Task: estimate the optB86b-vdW on r2SCAN geometries result for a substitutional beryllium impurity in titanium [P6_3/mmc] (remark: not checked against measurements).
Answer: dissolution energy of Be, referenced to bulk Be 0.27 eV

Task: estimate the HSE06 on r2SCAN geometries result for an O atom (neighbours Ga at 1.88 Å (which has 3 O), Ga at 1.90 Å (5 O), Zn at 2.04 Å (5 O); 3.01 Å from the defect) at an O vacancy (charge +1; the missing O was bonded to 2 Ga and 1 Zn; nearest metals Ga at 1.9 Å, Zn at 2.2 Å, Ga at 2.7 Å, Ga at 3.1 Å and Ga at 3.3 Å) in amorphous Ga-Zn oxide (Ga:Zn = 2:1) (remark: a learned potential made the glass; this form is never the stable one in HSE06).
Answer: s contribution to the local spin moment in the PAW sphere 0.006 electrons and p component of the local spin magnetization in the PAW sphere 0.056 electrons

Task: estimate the HSE06 ΔSCF on r2SCAN+rVV10 geometries result for a C atom (bonded to O and Mo; one of 5 alike) of intact adsorbed Mo(CO)6 on hydroxylated wurtzite ZnO(0001), with 5.6 bridging OH per nm² (coverage 0.92 per nm²) (remark: not checked against measurements; the slab has an unscreened polarization field; a bond of the surface opens).
Answer: core-electron binding-energy shift of C 1s relative to C bonded to O and Mo in molybdenum hexacarbonyl vapour -3.62 eV

Task: estimate the r2SCAN+rVV10 result for polar orthorhombic Pca2₁ HfO2 with Gd on an Hf site paired with a vacant O site at the 180° domain wall on (100) (tetragonal order reversed, polar layers in registry, q = +1 e, defect sites (0, 0, 0) and (0.25, -0.25, 0.25) referred to the non-polar parent cell, O site with CN = 3, 1 defect / 51 Å² of wall, O-through-cation-plane wall motion) (remark: not checked against measurements).
Answer: intrinsic domain-wall motion barrier (no defect) for the same wall area 0.097 eV

Task: estimate the B3LYP-D4/C-PCM with no outer waters result for aqueous [Hg(C5H7O2)(OH)] (linear, singlet, ligand bound by 1 C; ligand, in any protonation state: acetylacetonate).
Answer: d(O–H) of the most positively charged hydrogen 0.971 Å, zero-point energy correction 322.7 kJ mol⁻¹ and mercury coordination number (CN) 2

Q: What does one-shot HSE06 on r2SCAN+rVV10 orbitals and geometries give for a free-standing (001) film of 6 cation layers cut from antipolar orthorhombic (Pbca) ZrO2 (indexed on a 10.1 × 5.3 × 5.1 Å cell, bare, doped with 1 Al for Zr and 1 interstitial H per 53 Å² cell, dopants in the second cation layer) (remark: not checked against measurements; includes a lasting rearrangement of the host)?
A: The Al dopant formation energy with α-Al2O3 and H2O as sources and monoclinic ZrO2 as sink is -0.374 eV per Al.

Task: estimate the RPBE//r2SCAN+rVV10 result for the etch step *PdF + *F → PdF2(g) (the Pd is an adatom, and takes F from the terrace) on (111) surface of palladium carrying 3.8 F per nm² on the terrace (lateral cell area of 1.05 nm²) (remark: not checked against measurements; its electronic state is in doubt; the open-shell product is less sure; the saddle may be that of another motion).
Answer: effective barrier including desorption, defined as the largest rise from any state to a later state 1.78 eV

Task: estimate the HSE06 result for Li on Zn's site next to interstitial F in InGaZnO4 [P2/m] (Ga and Zn ordered in rows, charge +1, spin 3/2, about C1 symmetry, nucleus: O with 1 Ga at 1.89 Å and 2 Zn at 2.00 to 2.02 Å, 5.77 Å from the atom with the most spin).
Answer: ¹⁷O principal hyperfine coupling constant (smallest in magnitude) 6.14 MHz, ¹⁷O A-tensor eigenvalue of intermediate magnitude 6.21 MHz, largest-magnitude principal value of the ¹⁷O hyperfine tensor -72.3 MHz and core spin-polarisation contribution to A_iso(¹⁷O) 22.6 MHz

Q: What does HSE06 on r2SCAN+rVV10 geometries give for tetragonal (P42/nmc) HfO2 with Ca on 6.25% of the cation sites and compensating vacancies on 3.12% of the O sites (clamped to the polar phase's (001) plane at +2% biaxial strain, in its own lowest orientation, one quasi-random Hf30Ca2O62 cell) (remark: not checked against measurements; the tetragonal cell is distorted, and is tetragonal only on average)?
A: The offset of the highest occupied level from that of the polar Pca2_1 film, aligned at the anions is -0.06 eV and the conduction band edge relative to that of the polar Pca21 film, with levels aligned at the anions is 0.75 eV.

Q: What does rev-vdW-DF2 give for Mo(NH3)(PF3)2* dissociation to Mo(PF3)2* + NH3* on β-Mo2N(001) (Mo/N termination) (remark: this method missed its lab check)?
A: The forward activation barrier from the adsorbed reactant is 0.73 eV.

Q: What does r2SCAN+rVV10 give for polar orthorhombic (Pca21) HfO2 with Mg on 6.25% of the cation sites and W on 6.25% of the cation sites (zero external stress, single Hf28Mg2W2O64 SQS cell, concerted ferroelectric switching by O migration across the cation layers via Pbcm)?
A: The average anion displacement relative to the cations is 0.705 Å and the average effective charge carried by an anion during switching is -2.01 e.

Task: estimate the r²SCAN result for an O atom (bonded to 4 Zn; 3.47 Å from the defect) at interstitial H (charge -1; as H on metal; nearest metals Zn at 1.7 Å, Zn at 1.7 Å, Ga at 2.9 Å, Zn at 3.2 Å and Zn at 3.2 Å) in Ga-Zn-O in the amorphous phase (Ga:Zn at. ratio 1:5) (remark: such values missed their lab check; a learned potential made the glass; usually not the lowest form at this charge).
Answer: ¹⁷O quadrupolar coupling constant C_Q -1.75 MHz and EFG tensor asymmetry 0.51

Task: estimate the PBE0-D3(BJ)//ωB97X-D3(BJ) result for the gas-phase formation of MoOCl2I2 and HCl from MoOCl3I and HI by protonolysis (remark: the same calculation in ωB97M-V missed its lab check on activation energies).
Answer: enthalpy barrier at 298 K with respect to the free reactants on the singlet potential energy surface 34.4 kJ mol⁻¹

Task: estimate the DD-PBE0 on HSE06 geometries result for a complex of a titanium dopant on a silicon site and a silicon-on-nitrogen antisite in β-trisilicon tetranitride (charge 0, spin 1/2, on the N site with 3 Si at a mean 1.73 Å, about Cs symmetry, nucleus: Si with 3 N at 1.85 to 1.99 Å, part of the defect, 2.64 Å from the atom with the most spin) (remark: the isotropic part lacks core polarization).
Answer: ²⁹Si Fermi contact term 4.25 MHz and A_dip(²⁹Si) (A∥ = A_iso + 2A_dip) -1.94 MHz

Q: What does DD-r2SCAN give for a complex of a copper interstitial and a zirconium dopant on a hafnium site in baddeleyite-type hafnium dioxide (most stable configuration of each charge state) (remark: not checked against measurements)?
A: The P_min (q = +1, EF at VBM), lowest principal value of the elastic dipole tensor Pij (P > 0 for expansion) is 3.7 eV, the median eigenvalue of Pij for q = +1 and EF = Ev (positive = lattice expansion) is 7.9 eV and the largest eigenvalue of the defect force-dipole tensor at charge +1, with the Fermi level at the valence band edge (positive when the defect expands the lattice) is 14.0 eV.

Q: What does r2SCAN-D4//ωB97X-D3(BJ) give for the gas-phase dissociative ionization e⁻ + MoO2Cl2(thf) → MoOCl2(thf)⁺ + O + 2 e⁻ (thf: tetrahydrofuran) (remark: not checked against measurements)?
A: The Eth (thermochemical, 0 K) is 12.85 eV.

Task: estimate the HSE06 result for a complex of a nitrogen dopant on an oxygen site and a hafnium dopant on an aluminum site in alpha-aluminium oxide [R-3c] (charge +1, spin 1/2, about C1 symmetry, nucleus: Al with 5 O at 1.86 to 2.00 Å and 1 N at 1.91 Å, 1.91 Å from the atom with the most spin).
Answer: ²⁷Al nuclear quadrupole coupling constant (NQCC) -5.05 MHz, asymmetry parameter of the electric-field-gradient (EFG) tensor 0.39, net spin within the atom's Voronoi cell 0.001 electrons, atomic s spin population ρs (PAW sphere) -0.002 electrons, integrated p spin density inside the atomic PAW sphere -0.003 electrons and integrated d spin density inside the atomic PAW sphere 0.001 electrons

Q: What does PBEsol on r2SCAN geometries give for an added W atom in a-SiCN:H (H content 21 at.%) (charge state 0, averaged over cells) (remark: not checked against measurements; the glass is a bond-switching model; the guest binds to a flaw of the glass in some cells; a lower path may be missing; the glass settles at the lowest site, which raises the barrier)?
A: The activation barrier for moving 10 Å from the ground-state site is 5.12 eV.

Q: What does optB88-vdW//rev-vdW-DF2 give for the reaction SiH2Cl2* → SiHCl2* + H* on Ni/Si-terminated NiSi(111) precovered with 1.9 (Cp) per nm² (1.54 nm² cell) (remark: the same calculation in rev-vdW-DF2 missed its lab check on clean surfaces' barriers; getting through the layer probably has a higher barrier; no saddle, as the path falls straight to the products)?
A: The proposed-path E_max relative to infinitely separated product adsorbates is 1.47 eV and the maximum energy along the proposed reaction path, relative to the gas-phase reactant is -0.49 eV.

Task: estimate the transition-state theory on rev-vdW-DF2 on r2SCAN+rVV10 geometries result for 1H-MoS2 monolayer (free-standing) with one upper-face S replaced by O, plus one Cl atom (remark: not checked against measurements; bonds of the sheet break open; new bonds form within the sheet; the atom probably desorbs more easily than it passes; rough, by a factor of ten or more; no tunnelling).
Answer: log10(k / s⁻¹) for passage through the sheet from the landing site on approach from above, 25 °C -106.4 and log10(k / s⁻¹) for passage through the sheet from the landing site on approach from above, 400 °C -40.9

Task: estimate the r²SCAN result for the 11 O atoms (those within 4 Å of the defect) at an O vacancy holding one H (charge +1; as H on metal; the missing O was bonded to 1 Ga and 2 Zn; nearest metals Ga at 1.8 Å, Zn at 1.9 Å, Zn at 2.1 Å, Zn at 2.9 Å and Ga at 3.3 Å) in amorphous indium gallium zinc oxide with an atomic ratio of In:Ga:Zn = 2:1:3 (remark: not checked against measurements; a learned potential made the glass; without the cell's charged background, about 0.2 eV higher per unit of positive charge).
Answer: initial-state contribution to the mean oxygen 1s binding-energy shift from the same atoms in the absence of the defect 0.12 eV

Task: estimate the r2SCAN molecular dynamics result for one impact of a neutral 50 eV Ar atom on clean Ru(0001) surface (perpendicular incidence, nominal impact point 0.1 Å from the midpoint of the top layer's widest interatomic gap, incidence axis 1.46 and 1.58 Å from Ru atoms in that layer, Ts = 0 K, depth zero at the host's topmost atom and increasing into the bulk) (remark: one trajectory, not a mean).
Answer: slab kinetic energy at 28.8 fs 9.07 eV, slab kinetic energy at 38.7 fs 22.78 eV, slab kinetic energy at 59.6 fs 19.23 eV, slab kinetic energy at 87.7 fs 16.95 eV, slab kinetic energy at 114 fs 11.38 eV and slab kinetic energy at 140.1 fs 10.15 eV

Task: estimate the r²SCAN result for one oxygen atom introduced into the amorphous Cu50Zr50 structure (model-averaged, half filling of the ground-state site, ideal triplet O2 gas) (remark: not checked against measurements; a site's energy may be too low, if the glass itself settled; a most stable site has a host atom moved to another place, and a lower one may have been missed; a learned potential made the glass).
Answer: decimal logarithm of the gas-phase pressure in bar at 25 °C -188.7, decimal logarithm of the gas-phase pressure in bar at 100 °C -148.9 and decimal logarithm of the gas-phase pressure in bar at 400 °C -78.6

Q: What does r²SCAN give for an In atom (neighbours O at 2.11, 2.14, 2.16 and 2.19 Å; H at 2.33 Å; nearest metal Ga at 2.85 Å; 2.17 Å from the defect) with the most spin in its sphere at an O vacancy with one H 2.8 Å away (charge 0; as H on metal; the missing O was bonded to 1 In and 2 Ga; the metals nearest to the vacant site are Ga at 2.1 Å, In at 2.2 Å, Ga at 2.6 Å, In at 2.8 Å and Ga at 3.2 Å) in In-Ga-O in the amorphous phase (In:Ga at. ratio 1:5) (remark: a learned potential made the glass; this form is never the stable one in HSE06)?
A: The s contribution to the local spin moment in the PAW sphere is 0.143 electrons, the p component of the local spin magnetization in the PAW sphere is 0.068 electrons and the on-site d spin population (PAW sphere) is 0.009 electrons.